an O vacancy with added NH near the interface of amorphous HfO2 on amorphous In3GaZn2O8, 0.5 Å into the amorphous In3GaZn2O8 from interface 1 by HISS (remark: one site in one model; a lower structure may be missing; not checked against measurements) => passivation reaction energy (negative if exothermic) exchanging atoms with N2 molecules and H2 molecules (Fermi level at mid-gap of amorphous In3GaZn2O8) 0.04 eV, passivation reaction energy (negative if exothermic) from NH3, releasing H2 (Fermi level at mid-gap of amorphous In3GaZn2O8) 1.27 eV
an O vacancy with added NH near the interface of amorphous Al2O3 on amorphous InGaZn4O7, 0.2 Å into the amorphous Al2O3 from interface 1 by HSE06 (remark: one site in one model; a nearby site is lower; a lower state of another sort isn't counted; a lower structure may be missing; not checked against measurements) => passivation reaction energy (negative if exothermic) exchanging atoms with N2 molecules and H2 molecules (Fermi level at mid-gap of amorphous InGaZn4O7) 0.86 eV, passivation reaction energy (negative if exothermic) from NH3, releasing H2 (Fermi level at mid-gap of amorphous InGaZn4O7) 1.97 eV
near-interface O vacancy with incorporated NH in model 2 of the a-SiO2/a-InGaZnO4 stack, d_int = 1.3 Å (in a-InGaZnO4, from interface #2) by r²SCAN (remark: one site in one model; a lower structure may be missing; not checked against measurements) => passivation reaction energy (negative if exothermic) exchanging atoms with N2 molecules and H2 molecules (Fermi level at mid-gap of amorphous InGaZnO4) 1.36 eV, passivation reaction energy (negative if exothermic) from NH3, releasing H2 (Fermi level at mid-gap of amorphous InGaZnO4) 2.35 eV
V_O+NH near the interface of amorphous Al2O3 on amorphous InGaZnO4, d_int = 2.0 Å (in a-Al2O3, from interface #1) by HISS (remark: one site in one model; a lower structure may be missing; includes a wider rearrangement of the stack; not checked against measurements) => passivation reaction energy (negative if exothermic) exchanging atoms with N2 molecules and H2 molecules (Fermi level at mid-gap of amorphous InGaZnO4) 0.51 eV, passivation reaction energy (negative if exothermic) from NH3, releasing H2 (Fermi level at mid-gap of amorphous InGaZnO4) 1.74 eV
an O vacancy with added NH near the interface of amorphous Al2O3 on bixbyite In2O3(001), 0.0 Å into the bixbyite In2O3 from interface 1 by r²SCAN (remark: one site in one model; not checked against measurements) => passivation reaction energy (negative if exothermic) exchanging atoms with N2 molecules and H2 molecules (Fermi level at mid-gap of bixbyite In2O3) -0.68 eV, passivation reaction energy (negative if exothermic) from NH3, releasing H2 (Fermi level at mid-gap of bixbyite In2O3) 0.31 eV
Si dangling bond (backed by three O) with added NH2 near the interface of SiO2 on Si(001), d_int = 3.1 Å (in a-SiO2, from interface #1) by HISS (remark: one site in one model; the site was built around H, so may be tight; a lower structure may be missing; not checked against measurements) => passivation reaction energy (negative if exothermic) exchanging atoms with N2 molecules and H2 molecules (Fermi level at mid-gap of Si) -4.02 eV, passivation reaction energy (negative if exothermic) from NH3, releasing 1/2 H2 (Fermi level at mid-gap of Si) -2.79 eV
V_O+NH near the interface of amorphous HfO2 on amorphous In2O3, d_int = 0.6 Å (in a-In2O3, from interface #1) by HISS (remark: one site in one model; a lower structure may be missing; the passivant doesn't stay bonded at the defect; includes a wider rearrangement of the stack; not checked against measurements) => passivation reaction energy (negative if exothermic) exchanging atoms with N2 molecules and H2 molecules (Fermi level at mid-gap of amorphous In2O3) -0.70 eV, passivation reaction energy (negative if exothermic) from NH3, releasing H2 (Fermi level at mid-gap of amorphous In2O3) 0.53 eV